Computed values

the (10-10) 6H-zinc sulphide surface (4.4 Å film) was studied in r2SCAN+D3(BJ)-ATM (remark: doubtful: it includes the strain energy of another functional's geometry), where its surface energy equals 0.99 J m⁻².
the (110) RuFe2Ni3 surface [P4/mmm, no. 123] (7.1 Å film) was studied in GGA-PBE (remark: doubtful: it includes the strain energy of another functional's geometry), where its surface energy equals 2.36 J m⁻².
The (101) surface plane of cobalt distannide (CoSn2) [I4/mcm, no. 140] (6.2 Å film) was studied in MACE-MPA-0 (machine-learned potential), where its surface energy equals 0.80 J m⁻².
the (0001) ilmenite magnesium metastannate surface (9.4 Å film) was studied in PET-OMAD-S+D3(BJ) (machine-learned potential), where its surface energy equals 1.37 J m⁻².
Within MACE-MPA-0 (machine-learned potential), the (10-11) AgAl4 surface [R-3m, no. 166] (5.0 Å film) is found to have a surface energy of 0.78 J m⁻².
The (001) surface plane of magnesium metagermanate (MgGeO3) [C2/m, no. 12] (17.8 Å film) was studied in GGA-PBE, where its surface energy equals 0.85 J m⁻².
Within r2SCAN+rVV10, the (110) CsCl-type VFe surface (8.0 Å film) (remark: doubtful: it includes the strain energy of another functional's geometry) is found to have a surface energy of 2.86 J m⁻².
the (010) KLaC2O6 surface [Cm, no. 8] (10.4 Å film) was studied in MACE-MPA-0+D3(BJ) (machine-learned potential), where its surface energy equals 0.56 J m⁻².
the (11-20) Al2NP surface [P3m1, no. 156] (5.2 Å film) was studied in GGA-PBEsol, where its surface energy equals 0.81 J m⁻².
the (100) TaReSi4 surface [C2/m, no. 12] (15.8 Å film) was studied in GGA-PBE, where its surface energy equals 1.98 J m⁻².
Within PET-OMAD-S (machine-learned potential), the (11-20) surface of PdAu [R-3m] (9.8 Å film) is found to have a surface energy of 1.59 J m⁻².
Within MACE-MPA-0 (machine-learned potential), the (010) surface of Ga3AlSb4 [Cm] (4.3 Å film) is found to have a surface energy of 0.40 J m⁻².
the (10-10) HfZr2N3 surface [P-3m1, no. 164] (5.6 Å film) was studied in vdW-DF2 (remark: doubtful: it includes the strain energy of another functional's geometry), where its surface energy equals 2.23 J m⁻².
The (001) surface of HfNbO4 [I41/a] (7.8 Å film) was studied in CHGNet 0.3.0 (machine-learned potential), where its surface energy equals 0.55 J m⁻².
Within PET-OMAD-S (machine-learned potential), the (100) In3PSb2 surface [I-4m2, no. 119] (4.5 Å film) is found to have a surface energy of 0.41 J m⁻².
Within rigid-ion Morse (force field), the (100) surface of theta-Al2O3 [C2/m] (5.8 Å film) is found to have a surface energy of 1.70 J m⁻². When Al2O3 (phase not stated) is measured, the mean surface energy is 0.905 J/m² (polycrystal).
Within GGA-PBE, the (010) ordered NiGe0.5Si0.5 surface [P2_1/m, no. 11] (3.4 Å film) is found to have a surface energy of 1.36 J m⁻².
Within GGA-PBEsol, the (11-20) surface of MoOs [P-6m2] (8.3 Å film) is found to have a surface energy of 3.21 J m⁻².
Within PET-OMAD-S (machine-learned potential), the (311) body-centered cubic niobium surface (5.5 Å film) is found to have a surface energy of 2.55 J m⁻². As measured, Nb (Im-3m) has a mean surface energy of 2.1 J/m² (high temperature, near melting point).
Within MEAM (force field), the (11-20) Bh CoPt surface (8.0 Å film) is found to have a surface energy of 2.31 J m⁻².
Within r²SCAN, the (001) surface of Ag [Fm-3m] (12.4 Å film) (remark: doubtful: it includes the strain energy of another functional's geometry) is found to have a surface energy of 0.97 J m⁻². In experiments on Ag (Fm-3m), the mean surface energy is 1.13 J/m² (solid-vapor interface).
The (110) surface plane of tungsten (W) [Im-3m, no. 229] (4.5 Å film) was studied in WC (remark: doubtful: it includes the strain energy of another functional's geometry), where its surface energy equals 3.34 J m⁻². Experiment gives W (Im-3m) a mean surface energy of 2.9 J/m² (crystal-vapor).
Within SevenNet-0 (machine-learned potential), the (11-20) LaY surface [P-6m2, no. 187] (8.9 Å film) is found to have a surface energy of 0.50 J m⁻².
the (100) BaSrCuO3 surface [Pmmn, no. 59] (3.7 Å film) was studied in vdW-DF2 (remark: doubtful: it includes the strain energy of another functional's geometry), where its surface energy equals 0.99 J m⁻².